Computed values

SnNbS₂Se₂ (C2/m)
functional: r2SCAN+rVV10
unit-cell edge length a: 6.213 Å
cell parameter along the b axis: 3.586 Å
length of lattice vector c: 12.13 Å
crystallographic density Dx: 5.328 g/cm^3
mean nearest-neighbor separation: 2.585 Å
average distance between Sn and its 6 nearest neighbours: 2.554 Å

GeSi₅ (Pmm2), silicon-site boron (site 1 of 7), 1/40 substitution
functional: r²SCAN
unit-cell edge length a: 3.840 Å
cell parameter along the b axis: 11.57 Å
length of lattice vector c: 5.445 Å
avg. dopant–NN distance (4 neighbors): 2.091 Å
relative change in mean atomic volume: -1.852 %

SrI2-type EuI₂, neutral iodine vacancy (3-fold site), supercell size: 24 atoms, chemical potential limit: I-rich
functional: r²SCAN
formation energy E_f: 3.89 eV

Au-Cu-Zn compound Au₁₂Cu₃Zn (P4/mmm), gold-site indium (site 3 of 5), with 4.17% indium
functional: r2SCAN+SOC
remark: doubtful
DOS near EF (about ±0.4 eV): 0.288 states/eV per atom

SrCaAuAl (Amm2), (110) surface, 9.4 Å film
functional: r2SCAN+D3(BJ)+SOC
calculated E_gap: 0.00 eV

hexagonal LaH₃O₃(0001) slab, film 3.8 angstroms in thickness
functional: GGA-PBEsol
electron affinity (EA): 1.56 eV

Ba₃NbFe₂O₉ (barium niobium iron oxide) (P3̄m1)
functional: r2SCAN+rVV10
largest local magnetic moment (spin contribution): 3.748 μ_B

Rb₂PdH₂ (rubidium palladium hydride) (I4/mmm), (0 0 1) facet, film 12.7 angstroms in thickness
functional: GW (G0W0 from r2SCAN)
remark: doubtful
calculated E_gap: 1.91 eV

Nb3WVC5 (R3m), neutral Nb vacancy (site 2 of 3), 40-atom cell
functional: GGA-PBEsol
DOS near EF (about ±0.4 eV): 0.408 states/eV per atom

Sr2Pd3ZnAl2Ga2 (I212121)
functional: LDA
calculated E_gap: 0.00 eV

ZnCd₅Se₃Te₃ (P3m1), neutral selenium vacancy (site 2 of 3), 36-atom host supercell
functional: HSE
calculated largest eigenvalue gap in the neighborhood of the Fermi level: 1.265 eV
calculated occupied-unoccupied gap: 1.265 eV

Zr₅Pb₃O (zirconium lead oxide) (P6₃/mcm), neutral lead vacancy, 36-atom host supercell
functional: r²SCAN
average outward relaxation of the first-neighbor shell around the defect: -0.085 Å
largest displacement of a host atom: 0.182 Å

Ga₆P₅Sb (Cm)
functional: MACE-MPA-0+D3(BJ) (machine-learned potential)
bulk modulus K: 80 GPa

stannite ZnCu₂SiTe₄, zinc-site niobium, 1/4 substitution
functional: LDA
remark: doubtful: the moment doesn't fit the electron count, so bands are partly filled on this k-mesh
total magnetic moment per cell: 0.655 μ_B
largest local magnetic moment (spin contribution): 0.413 μ_B

LaRu2GeN (Cmcm)
functional: r²SCAN
mean atomic volume: 16.3 A^3/atom

Lu-Li-Ag compound LuLi₂Ag₃ (P3̄m1)
functional: HSE
DOS near EF (about ±0.4 eV): 0.419 states/eV per atom